First-principles data

BeSnP2 (I-42d, No. 122) / r2SCAN / ε∞ (r2SCAN): 9.81
In3AsO7 (P21/m, No. 11) / r2SCAN / ε∞ (r2SCAN): 4.41
Ga2SiTe (I-42d, No. 122) / r2SCAN / ε∞ (r2SCAN): 12.31
LiAlSe2 (Pna21) / r2SCAN / ε∞ (r2SCAN): 4.55
carlinite (thallium(I) sulfide) / r2SCAN / ε∞ (r2SCAN): 11.91
ScInS3 (Cmc21, No. 36) / r2SCAN / ε∞ (r2SCAN): 5.93
thallium pyrovanadate (P-3m1, No. 164) / r2SCAN / ε∞ (r2SCAN): 5.19
Zn5Se4S (R3m, No. 160) / r2SCAN / ε∞ (r2SCAN): 6.21
Ag2ZnSnS4 (I-42m) / r2SCAN / ε∞ (r2SCAN): 6.90
Cu2MgSiS4 (Pmn21, No. 31) / r2SCAN / ε∞ (r2SCAN): 6.05
CuAuAl2O4 (P-6m2, No. 187) / r2SCAN / ε∞ (r2SCAN): 6.51
chalcopyrite-type zinc germanium phosphide / r2SCAN / ε∞ (r2SCAN): 10.51; vs experiment: electronic permittivity 10.07 (chalcopyrite)